First-principles data

Within HSE06, Zn2TeSO8 (space group P-4m2) is found to have a formation energy per atom of -1.24 eV/atom.
2H-BaNiO3 (space group P63/mmc) was studied in WC, where its formation energy per atom equals -1.91 eV/atom.
Within r2SCAN, intermetallic Ti2Nb2IrCu (space group P4/mmm) is found to have a formation energy per atom of -0.28 eV/atom.
Within SCAN, Hg4S2SeTe (space group I-42m) (remark: doubtful: it includes the strain energy of another functional's geometry) is found to have a formation energy per atom of -0.15 eV/atom.
Within vdW-DF-cx, InAlTe2 (space group Pnma) (remark: doubtful: it includes the strain energy of another functional's geometry) is found to have a formation energy per atom of -0.31 eV/atom.
Ga4AlAsN6 (space group R3) was studied in PET-OMat-S+D3(BJ) (machine-learned potential), where its formation energy per atom equals -0.45 eV/atom.
Within r2SCAN, ordered TiRhAs0.75P0.25 (space group Pm) is found to have a formation energy per atom of -1.04 eV/atom.
intermetallic Sc3Ga (space group Pm-3m) was studied in vdW-DF-cx, where its formation energy per atom equals -0.35 eV/atom.